DFT results

When Na_Al in α-alumina (lowest-energy configuration for each charge state) is calculated with DD-r²SCAN (remark: not checked against measurements), the (-/2-) level relative to the valence band maximum is 2.54 eV, the rate of change with pressure of ET − EV for the (-1/-2) level is 3 meV/GPa and the pressure coefficient of EC − ε(-1/-2) is 47 meV/GPa.
We ran RPBE-D3//r²SCAN+rVV10 on fluorine adatom on the clean NiO (100) surface (θ = 0.73 nm⁻²) (remark: not checked against measurements; the gap nearly closes, so it's sensitive to the cell and method; no Hubbard U) and found that its Ead (negative values indicate attraction to the surface) is -3.26 eV and its adsorption energy referenced to half a gas-phase F2 molecule is -2.28 eV.
When CO2 on Al-terminated Al3Ta(110) is calculated with rev-vdW-DF2 (remark: this method missed its lab check), the adsorption energy, with more negative values meaning stronger binding is -0.99 eV and the formation energy (gas-phase references: H2O, CH4, H2) is 0.99 eV.
We ran r²SCAN ΔSCF on r²SCAN+rVV10 geometries on a surface Si atom (bonded to 3 Si, and to Cl of the adsorbate; 0.3 Å below the adsorbate-free surface's top heavy atom) beside the adsorbed product of the step HfCl4 → HfCl3* + Cl* on clean (100) surface of silicon with p(2×2) ordering of buckled dimers (θ = 0.85 nm⁻²) (remark: its lab check passed, but had no case like this; the product may have lower forms) and found that its BE(Si 2p3/2) relative to E_vac of the surface prior to adsorption (single-line experimental calibration) is 105.22 eV, its Si 2p3/2 core-level shift with respect to the substrate line is 0.97 eV, its initial-state Si 2p3/2 chemical shift referenced to the substrate signal is 0.81 eV and its Si 2p3/2 XPS shift due to final-state effects, measured from the substrate's own peak is 0.16 eV.